Simulation summary

Pb3HgS2Se2 [R3m]; HSE06; calculated minimum vertical band gap: 1.183 eV
Ti3Pt3Sn2Si [P3m1]; SCAN+rVV10; formation enthalpy: -1.14 eV/atom
Co2Ni4In2BC [I4/mmm]; SOGGA11; total magnetic moment per atom: 0.13 μ_B/atom
AuAlSiSe4 [I-4]; r2SCAN+D3(BJ)+SOC; average electron effective mass: 0.20 mₑ
ordered Hf0.5Zr1.5NbN3 [P-6m2]; PET-MAD-S 1.6 (machine-learned potential); lowest optical phonon frequency at Γ (imaginary shown as negative): 75.76 cm⁻¹
SrLa2Se4 [Fd-3m]; MN15; calculated minimum vertical band gap: 4.356 eV
WVS3Se [P3m1]; rVV10; lowest optical phonon frequency at Γ (imaginary shown as negative): 27.71 cm⁻¹
A15 Mo3Sn [Pm-3n], (001) plane strained biaxially by -2%; LDA; calculated band gap: 0.00 eV
nickel diselenide [P-3m1]; vdW-DF-cx; lowest optical phonon frequency at Γ (imaginary shown as negative): 129.8 cm⁻¹
LiHgSeI [R3m]; r2SCAN-L; formation enthalpy: -0.79 eV/atom
LaHf2Zn [P4/mmm]; r2SCAN; ρ_0λ along c: 22.13 10⁻¹⁶ Ω m²
HfPdAgGa [F-43m]; vdW-DF2; atomic volume: 18.7 Å³ per atom
NbRuRhPt [Pmmm]; PET-OMAD-S (machine-learned potential); K_0: 256 GPa
CoPt8 [I4/mmm]; r2SCAN (remark: without LO-TO splitting); maximum zone-center phonon frequency (no LO-TO splitting): 187 cm⁻¹
ordered In0.25Al0.75Sb0.5P0.5 [P3m1]; PBEsol (remark: doubtful: the gap is so narrow that the bands may be crossed or inverted); calculated band gap: 0.14 eV
VAl [Cmmm]; PBEsol; atomic volume: 13.9 Å³ per atom
ordered Li0.5K0.5AlS2 [I-4]; PBEsol; VRH shear modulus G: 14.67 GPa; VRH-averaged elastic modulus E: 38.33 GPa; elastic constant C11: 76.58 GPa; elastic constant C12: 25.85 GPa; elastic constant C13: 26.48 GPa
MgWS4 [P2/c], -4.5% biaxial strain in the (100) plane, other dimensions held; PBE0; calculated band gap: 1.13 eV
InGa3BSb5 [R3m]; HSE06; atomic volume: 27.8 Å³ per atom
gallium tantalate [Cmmm], [100] axis strained uniaxially by +1%; r2SCAN; longest Ta bond length in the first coordination shell: 1.992 Å; ⟨ε_⊥⟩: -0.106 %
Zr2TaSiC4 [P3m1]; MACE-MPA-0 (machine-learned potential) (remark: without LO-TO splitting); maximum zone-center phonon frequency (no LO-TO splitting): 645 cm⁻¹
HgTe [F-43m], +1% uniaxial strain along [111]; MN15; calculated minimum vertical band gap: 0.919 eV; vs experimental value: unstrained HgTe (zincblende, F-43m): band gap = 0.0 eV (298 K, zero-gap, direct)
Ru2PdSi2 [P4/mbm]; GAM; average DOS within approximately ±0.2 eV of the Fermi level: 0.568 states/eV per atom
Ti4Si2CN [P-3m1]; r2SCAN+SOC; calculated band gap: 0.00 eV
Na2YBiTeSe3 [Pm]; r2SCAN (remark: doubtful); reciprocal of the direction-averaged inverse hole effective mass: 0.807 mₑ
YZrZnCd [I4/mmm]; r2SCAN; atomic volume: 22.1 Å³ per atom
IrPt2Cu [Pmmm]; HSE06; atomic volume: 14.1 Å³ per atom
ordered MgLaAgSi1.5Ge0.5 [C2]; r2SCAN; lowest optical phonon frequency at Γ (imaginary shown as negative): 77.28 cm⁻¹
Pb3Ge5 [Amm2], (010) plane strained biaxially by +2.25%; r2SCAN; average DOS within approximately ±0.2 eV of the Fermi level: 0.217 states/eV per atom; strain energy: 6.898 meV per atom; mean in-plane normal stress in the tension-positive convention: 1.350 GPa
Be3CdSe2Te2 [R3m]; PET-MAD-S 1.6 (machine-learned potential); atomic volume: 22.7 Å³ per atom
RbYTe2 [R3m], on the lattice of CsYTe2; HSE06; calculated minimum vertical band gap: 2.522 eV
Cs2MnCl4Br2 [I4/mmm]; PBEsol+U; atomic volume: 30.2 Å³ per atom